Computed values

| crystal | case | theory | remark | result |
|---|---|---|---|---|
| the aqueous oxidation of the In-As bond of In(OH)2(H2O)-AsH2 (a cluster model of InAs) by Br2 | 3 further explicit waters, etchant at 1 mol/L, multistep oxidation | r2SCAN-D4/SMD//B3LYP-D4 | this method missed its lab check; the change with temperature is unreliable; another path, with a much lower barrier, may be taken instead; rough, as its top isn't a saddle; the metal has fewer neighbors than in many solids, so may react far more easily than its film; the metal may hold too few waters; ωB97M-V's barriers on metals are below measured ones | log₁₀(k_TST/s⁻¹) per bond (80 °C, [etchant] = 1 M) 9.4 |
| aqueous-phase oxidation of GeH₃-H at the Ge-H bond by the HO₂⁻ anion | oxidation by a one-step mechanism, 1 mol dm⁻³ etchant, 3 explicit water molecules added | ωB97M-V/C-PCM//B3LYP-D4 | this method missed its lab check; the change with temperature is unreliable; probably too high, as this functional overestimates saddles with a long O-O bond; ωB97M-V's barriers for Ge and SiGe are far above those from measured etch rates | log₁₀(k_TST/s⁻¹) per bond (80 °C, [etchant] = 1 M) -9.9 |
| H₃PO₄-facilitated water attack on cluster-modeled SiO₂ (SiF₃-OSi(OH)₃) with Si-O bond rupture in an aqueous medium | 3 added explicit waters, c(etchant) = 1 mol/L, along the associative path | LC-ωPBE-D3(BJ)/SMD//B3LYP-D4 | this method missed its lab check; the change with temperature is unreliable | log₁₀(k_TST/s⁻¹) per bond (80 °C, [etchant] = 1 M) 5.0; log₁₀(k_TST/s⁻¹) per bond (160 °C, [etchant] = 1 M) 4.3 |
| the aqueous cleavage of the Si-O bond of Si(NHSiH3)(OSiH3)(OH)-OSiH3 (a cluster model of silicon oxynitride) by water | 3 further explicit waters, in pure water, associative path | r2SCAN-D4/SMD//B3LYP-D4 | this method missed its lab check; the change with temperature is unreliable | log₁₀(k_TST/s⁻¹) per bond (pure H₂O, 80 °C) 1.2; log₁₀(k_TST/s⁻¹) per bond (pure H₂O, 160 °C) 1.4 |